* SiO2 (space group P3121), trigonal α-quartz lattice, 1D strain along the (0001) plane normal, transverse lattice vectors frozen: r2SCAN meta-GGA true stress at 15% elongation 20.4 GPa, true stress at 18% elongation 26.5 GPa, true stress at 21% elongation 32.4 GPa, true stress at 24% elongation 37.9 GPa, true stress at 27% elongation 43.1 GPa, true stress at 30% elongation 48.0 GPa
* C (space group Fd-3m), uniaxial tension along [100] superimposed on a constant hydrostatic pressure of 8 GPa, other stress components relaxed, stress and strain relative to the hydrostatic state: DFT (PBEsol) true stress at 45% elongation 223.6 GPa
* AlN (space group P63mc), B4 structure, tensile axis ∥ [0001], uniaxial stress state: RPBE true stress at 1% elongation 3.15 GPa, true stress at 2.5% elongation 7.99 GPa, true stress at 5% elongation 16.0 GPa, true stress at 7.5% elongation 23.4 GPa, true stress at 10% elongation 29.7 GPa, true stress at 12.5% elongation 34.0 GPa
* TiN (space group Fm-3m), in tension along [210], other stresses relaxed: r2SCAN meta-GGA true stress at 1% elongation 4.99 GPa, true stress at 2.5% elongation 11.7 GPa, true stress at 5% elongation 21.0 GPa, true stress at 7.5% elongation 28.2 GPa, true stress at 10% elongation 33.3 GPa
* W (space group Im-3m), uniaxial tension along [111] superimposed on a constant hydrostatic pressure of 4 GPa, other stress components relaxed, stress and strain relative to the hydrostatic state: r2SCAN meta-GGA true stress at 1% elongation 4.08 GPa, true stress at 2.5% elongation 9.39 GPa, true stress at 5% elongation 16.6 GPa, true stress at 7.5% elongation 22.9 GPa, true stress at 10% elongation 27.1 GPa, true stress at 12.5% elongation 31.4 GPa
* Ru2Al3 (space group I4/mmm), Os2Al3 structure, under uniaxial tensile stress along [001]: r2SCAN meta-GGA true stress at 1% elongation 2.36 GPa, true stress at 2.5% elongation 5.47 GPa, true stress at 5% elongation 9.51 GPa, true stress at 7.5% elongation 12.5 GPa, true stress at 10% elongation 14.8 GPa, true stress at 12.5% elongation 16.5 GPa
* InP (space group F-43m), under a constant hydrostatic pressure of 8 GPa, in tension along [100], other stresses relaxed, stress and strain counted from the hydrostatic state: RPBE true stress at 1% elongation 0.54 GPa, true stress at 2.5% elongation 1.40 GPa, true stress at 5% elongation 2.99 GPa, true stress at 7.5% elongation 4.77 GPa, true stress at 10% elongation 6.69 GPa, true stress at 12.5% elongation 8.73 GPa
* Ru (space group P63/mmc), under [2-1-10] uniaxial tensile stress: r2SCAN meta-GGA true stress at 13.8% elongation 30.4 GPa, true stress at 15% elongation 28.7 GPa